Computed values

Within r²SCAN, IrCo2 (P-6m2) (remark: not the ground state; doubtful) is found to have a ΔEf of 0.03 eV/atom.
MnGa2 (P4/mmm) was studied in PBEsol+DMFT, where its maximum long-time d-shell magnetic moment in the paramagnetic phase equals 1.514 Bohr magnetons and its largest instantaneous d-electron local moment equals 2.411 Bohr magnetons.
Within r²SCAN+SOC, a neutral Nb vacancy in NbAu2Zn3 (P4/mmm) (24-atom cell, from the pure elements) is found to have a ΔEf of 1.89 eV.
The (100) facet of Pd2AuGa2 (P4/mbm) (3.6 Å film) was studied in PET-OMat-S (machine-learned potential), where its surface energy γ equals 1.02 J/m^2.
Y(K) (q = 0) (site 1 of 2) in K2YSbS4 (P2/m) (32-atom cell, from the pure elements) was studied in r²SCAN+D3(BJ), where its ΔEf equals 0.06 eV.
Nb(Mo) (site 2 of 2) in TiMoC (R3m) (1 in 8) was studied in GGA-PBEsol, where its D(E) averaged from about 0.4 eV below to about 0.4 eV above EF equals 0.771 states/eV per atom.
The (110) facet of Ti2CrRh (P4/mmm) (4.2 Å film) was studied in vdW-DF3-opt2, where its surface energy γ equals 2.50 J/m^2.
Within HSE, Ir(Rh) (q = 0) in IrRh (Pmmn) (32-atom cell) is found to have a D(E) averaged from about 0.4 eV below to about 0.4 eV above EF of 0.815 states/eV per atom.